DFT results

Task: estimate the r²SCAN+rVV10 result for Ga2Te5 [P4/mcc].
Answer: shear modulus G 12 GPa and Young's modulus (Y) 31 GPa

Task: estimate the r²SCAN result for Ag2PbO2 [C2/c] (temperature: 300).
Answer: max. principal κ_L (300 K, BTE, r2SCAN) 3.03 W m-1 K-1, isotopically pure average lattice thermal conductivity at room temperature (r2SCAN, BTE) 2.36 W m-1 K-1, four-phonon contribution to the total scattering rate of heat-carrying phonons at room temperature (BTE, r2SCAN) 19.2 %, phonon mean-free-path at a normalised accumulated thermal conductivity of 0.5 at room temperature (Peierls–Boltzmann equation, r²SCAN) 12.6 nm, r2SCAN phonon thermal conductivity in the a direction at room temperature from Boltzmann transport theory 2.52 W m-1 K-1 and b-axis lattice thermal conductivity at room temperature from the Boltzmann transport equation with r2SCAN 1.73 W m-1 K-1

Q: What does r²SCAN+rVV10 give for a (01-12) slab of Zr2Co2SnTe [R3m] (spin-paired calculation) (remark: may be polar)?
A: The surface formation energy is 1.94 J/m2.

Q: What does linear response in r²SCAN give for Sc3ZrON3 [Pm-3m] (spin-orbit: if heavy)?
A: The r2SCAN electron-phonon coupling constant λ including any spin-orbit correction is 0.38.

Q: What does HSE06 give for Al2O2Se [Cmc21]?
A: The calculated bandgap energy is 3.02 eV.

Q: What does r²SCAN give for BaThIr4Ge4 [P4/mmm]?
A: The E_form is -0.72 eV atom⁻¹.

Task: estimate the perturbation theory (r²SCAN) result for ZnIr2Se4 [Fd-3m] (temperature: 600, bands: hse06, carriers: electrons, doping: 19).
Answer: high-frequency dielectric constant ε_∞ used in the AMSET calculation 12.4

Task: estimate the Boltzmann equation in r²SCAN result for Gd3AsO3 [C2/m] (temperature: 300).
Answer: average phonon broadening relative to mode frequency at room temperature from the BTE with the r2SCAN functional 2.85 % and off-diagonal fraction κ_OD/κ_L at room temperature (BTE, r2SCAN) 9.37 %

Task: estimate the r²SCAN+rVV10 result for La4GaTe3 [P2/c].
Answer: net spin moment 0.00 μB/atom

Task: estimate the r²SCAN result for MgHf2CoNi2Sb3 [Cm].
Answer: calculated smallest valence-to-conduction band separation at the same k-point 0.94 eV

Task: estimate the HSE06 result for Ba4Zn4Sn19 [I-43m].
Answer: calculated smallest valence-to-conduction band separation at the same k-point 0.44 eV

Q: What does anisotropic Eliashberg theory in r²SCAN give for ScWC2 [R-3m]?
A: The superconducting transition temperature from anisotropic Eliashberg theory with the r2SCAN functional is 17.3 K.

Task: estimate the optB86b-vdW result for Pt3Zn2Ga [P4/mmm].
Answer: net spin moment 0.00 μB/atom

Q: What does r²SCAN+U give for MnFe3O5 [Cmcm]?
A: The E_form is -1.69 eV atom⁻¹.

Task: estimate the G₀W₀@r²SCAN (with r²SCAN's spin-orbit coupling added) result for MgGeTeO6 [P42nm].
Answer: minimum vertical band gap from one-shot GW with spin-orbit coupling 3.87 eV and calculated minimum direct gap minus fundamental gap from G0W0 with spin-orbit coupling 0.00 eV

Experiment gives MgS (rock-salt, Fm-3m) an electronic permittivity of 5.11.
Task: estimate the HSE06 with independent particles result for NiAs-type MgS (wavelength: 193).
Answer: optical absorption coefficient at 193 nm (HSE06 bands) 64.87 per μm, electronic contribution to the relative permittivity from HSE06 bands at the independent-particle level 4.92 and Abbe number from the HSE06 band structure 25.8